[PBEsol] ordered Hg0.2Zn0.8S (space group No. 82), -0.8% biaxial strain in the (001) plane: low-frequency dielectric constant = 10.6